DFT results

Calculations on the loss of one H atom from adsorbed BH<sub>3</sub> to the Mo(110) surface, leaving BH<sub>2</sub>* and H*, at a fluorine precoverage of 7.1 atoms per nm² (1.12 nm² cell) with r2SCAN+rVV10//rev-vdW-DF2 (remark: the same calculation in rev-vdW-DF2 missed its lab check on clean surfaces' barriers; the layer rearranges into a higher form than its reference, and a lower one may exist; any barrier to entering the layer is left out) yield a transition-state energy relative to the gas-phase reactant of -2.68 eV. Calculations on the reaction Ru(PhEt)(chd)* → Ru(cyclo[C(CHCH3)CHCHCHCHCH])(chd)* + H* on Ru(0001) precovered with 10.1 H per nm² (1.59 nm² cell, PhEt: ethylbenzene, chd: 1,3-cyclohexadiene) with RPBE//rev-vdW-DF2 (remark: the search may have missed a lower arrangement of the layer; any barrier to entering the layer is left out) yield a transition-state energy relative to the gas-phase reactant of 1.30 eV.